{"compound": "C", "space_group": "Fd-3m", "system": "under a constant hydrostatic pressure of 4 GPa, in tension along [111], other stresses relaxed, stress and strain counted from the hydrostatic state", "method": "HSE06 on r2SCAN geometries", "remark": "not checked against measurements", "ideal tensile strength estimated at the r2SCAN peak strain [GPa]": 101.0}
{"compound": "gallium(III) arsenide", "space_group": "F-43m", "system": "stretched along [100] with all other stress components relaxed to a constant 4 GPa hydrostatic pressure, stress and strain in excess of their hydrostatic values", "method": "DFT-r2SCAN", "remark": "not checked against measurements", "ideal strength in tension (first peak of the true stress vs. strain curve) [GPa]": 23.9, "engineering strain at the peak of the tensile stress–strain curve [%]": 30}
{"compound": "gallium(III) nitride", "space_group": "P6_3mc", "system": "wurtzite-type, uniaxial tension along [2-1-10] superimposed on a constant 8 GPa hydrostatic pressure, other stresses relaxed, stress and strain excluding the hydrostatic preload", "method": "DFT-PBEsol", "remark": "not checked against measurements", "ideal strength in tension (first peak of the true stress vs. strain curve) [GPa]": 36.2, "engineering strain at the peak of the tensile stress–strain curve [%]": 21.3}
{"compound": "Σ3 (111)[1-10] symmetric tilt grain boundary in fcc Ir", "system": "T = 0 K, tension ⊥ GB, fixed transverse cell, 12-site bicrystal, min. width 2.7 Å, GB–GB distance 13 Å, E_cut = 450 eV", "method": "DFT-PBEsol", "remark": "not checked against measurements; usually a few % past an instability", "ideal tensile strength (maximum normal stress) [GPa]": 50.3}
{"compound": "silicon", "space_group": "Fd-3m", "system": "stretched along [100] with all other stress components relaxed to a constant 4 GPa hydrostatic pressure, stress and strain in excess of their hydrostatic values", "method": "RPBE", "remark": "not checked against measurements", "ideal strength in tension (first peak of the true stress vs. strain curve) [GPa]": 28.0, "engineering strain at the peak of the tensile stress–strain curve [%]": 25}
{"compound": "Ge", "space_group": "Fd-3m", "system": "under a constant hydrostatic pressure of 4 GPa, in tension along [111], other stresses relaxed, stress and strain counted from the hydrostatic state", "method": "DFT-r2SCAN", "remark": "not checked against measurements", "ideal strength in tension (first peak of the true stress vs. strain curve) [GPa]": 18.4, "engineering strain at the peak of the tensile stress–strain curve [%]": 20}
{"compound": "B_i at the Σ3(111)[1-10] STGB in bcc W", "system": "one B atom per 0.17 nm² of GB area, tension normal to the GB at 0 K, lateral lattice parameters fixed, 30-site bicrystal, minimum width 4.5 Å, GB spacing 14 Å", "method": "RPBE", "remark": "not checked against measurements; usually a few % past an instability", "ideal tensile strength (maximum normal stress) [GPa]": 41.3}
{"compound": "tantalum metal", "space_group": "Im-3m", "system": "under uniaxial tension along [211], all other stress components relaxed", "method": "DFT-r2SCAN", "remark": "this method missed its lab check; the crystal gives way abruptly", "ideal strength in tension (first peak of the true stress vs. strain curve) [GPa]": 15.1}
{"compound": "In", "space_group": "I4/mmm", "system": "body-centred tetragonal structure, in tension along [100], other stresses relaxed", "method": "DFT-PBEsol", "remark": "the same calculation in r2SCAN missed its lab check; in r2SCAN the structure is unstable, or nearly so, even before it's strained; so low a stress is rough, and there may be a later peak; the structure may change to another form before the highest stress; the functionals may not fail in the same way; earlier instabilities weren't tested; the crystal gives way abruptly", "ideal strength in tension (first peak of the true stress vs. strain curve) [GPa]": 0.17}
{"compound": "Si substituting for Mo at the Σ3 (111)[1-10] symmetric tilt grain boundary in bcc Mo", "system": "one Si atom per 0.17 nm² of GB area, tension normal to the GB at 0 K, lateral lattice parameters fixed, 30-site bicrystal, minimum width 4.5 Å, GB spacing 14 Å", "method": "DFT-PBEsol", "remark": "not checked against measurements; usually a few % past an instability", "ideal tensile strength (maximum normal stress) [GPa]": 31.1}
{"compound": "AlN", "space_group": "P63mc", "system": "ordered alloy with Be on 1 of 8 Al sites, wurtzite structure, neutral Al7BeN8 cell of symmetry P3m1, in tension along [0001], other stresses relaxed", "method": "DFT-r2SCAN", "remark": "not checked against measurements; earlier instabilities weren't tested; the crystal gives way abruptly", "ideal strength in tension (first peak of the true stress vs. strain curve) [GPa]": 32.2, "engineering strain at the peak of the tensile stress–strain curve [%]": 11.2}
{"compound": "aluminum", "space_group": "Fm-3m", "system": "under uniaxial tension along [221], all other stress components relaxed", "method": "DFT-r2SCAN", "remark": "this method missed its lab check", "ideal strength in tension (first peak of the true stress vs. strain curve) [GPa]": 7.34, "σ_ideal/E": 0.061}
{"compound": "TiN", "space_group": "Fm-3m", "system": "in tension along [111], other stresses relaxed", "method": "RPBE", "remark": "the same calculation in r2SCAN missed its lab check; in r2SCAN an instability sets in before the peak", "ideal strength in tension (first peak of the true stress vs. strain curve) [GPa]": 96.6}
{"compound": "Co", "space_group": "P63/mmc", "system": "under a constant hydrostatic pressure of 8 GPa, in tension along [2-1-10], other stresses relaxed, stress and strain counted from the hydrostatic state", "method": "DFT-PBEsol", "remark": "not checked against measurements; the functionals may not fail in the same way", "ideal strength in tension (first peak of the true stress vs. strain curve) [GPa]": 15.1, "engineering strain at the peak of the tensile stress–strain curve [%]": 8.4}
{"compound": "ruthenium aluminide", "space_group": "Pm-3m", "system": "relaxed [111] tensile loading at a fixed hydrostatic pressure of −2 GPa, stress and strain measured from equilibrium at that pressure", "method": "RPBE", "remark": "not checked against measurements; in r2SCAN an instability sets in before the peak", "ideal strength in tension (first peak of the true stress vs. strain curve) [GPa]": 19.9, "engineering strain at the peak of the tensile stress–strain curve [%]": 17.5}
{"compound": "cobalt disilicide", "space_group": "Fm-3m", "system": "fluorite structure, [111] tension superimposed on a constant hydrostatic tension of 2 GPa, other stress components relaxed, stress and strain relative to the hydrostatic state", "method": "RPBE", "remark": "not checked against measurements; in r2SCAN an instability sets in before the peak", "ideal strength in tension (first peak of the true stress vs. strain curve) [GPa]": 29.6, "engineering strain at the peak of the tensile stress–strain curve [%]": 32.5}
{"compound": "silicon nitride", "space_group": "P6_3/m", "system": "β-Si3N4 structure, uniaxial tensile stress along [2-1-13]", "method": "HSE06 on r2SCAN geometries", "remark": "the same calculation in r2SCAN missed its lab check", "ideal tensile strength estimated at the r2SCAN peak strain [GPa]": 48.6}
{"compound": "Ru", "space_group": "P63/mmc", "system": "under a constant hydrostatic pressure of 4 GPa, in tension along [2-1-10], other stresses relaxed, stress and strain counted from the hydrostatic state", "method": "DFT-PBEsol", "remark": "not checked against measurements", "ideal strength in tension (first peak of the true stress vs. strain curve) [GPa]": 33.6, "engineering strain at the peak of the tensile stress–strain curve [%]": 12.5}
{"compound": "NiSi", "space_group": "Pnma", "system": "MnP-type structure, axes b < a < c, in tension along [101], other stresses relaxed", "method": "RPBE", "remark": "the same calculation in r2SCAN missed its lab check; not well converged with the k-mesh, so an early peak may not be real; the crystal gives way abruptly", "ideal strength in tension (first peak of the true stress vs. strain curve) [GPa]": 3.70}
{"compound": "silicon dioxide", "space_group": "P3_121", "system": "α-quartz phase, tensile loading in the [2-1-10] direction, remaining stresses relaxed to zero", "method": "DFT-r2SCAN", "remark": "this method missed its lab check; in r2SCAN an instability sets in before the peak; the crystal gives way abruptly", "ideal strength in tension (first peak of the true stress vs. strain curve) [GPa]": 48.8}
{"compound": "Zr substituting for Ni at the Σ9 (221)[1-10] symmetric tilt grain boundary in CsCl-type NiAl", "system": "one Zr atom per 0.25 nm² of GB area, tension normal to the GB at 0 K, lateral lattice parameters fixed, 56-site bicrystal, minimum width 4.0 Å, GB spacing 14 Å", "method": "DFT-PBEsol", "remark": "not checked against measurements; a lower structure of the boundary may exist; a rearranged structure's, as it gave way in part first, so it may depend much on the loading steps; usually a few % past an instability", "ideal tensile strength (maximum normal stress) [GPa]": 18.8}